Q: What does PBEsol give for MgCdSn2O6 (No. 146)?
A: The calculated energy band gap is 1.44 eV.

Q: What does PBE give for ordered Hf0.25Zr0.75O2 (No. 221)?
A: The calculated energy band gap is 3.53 eV.

Task: estimate the HSE06 result for AlScCl6 (No. 146).
Answer: calculated energy band gap 5.31 eV

Q: What does PBE give for TeO2 (No. 136)?
A: The calculated energy band gap is 0.00 eV.
Experimentally, TeO2 (amorphous) has an optical gap of 3.37 eV.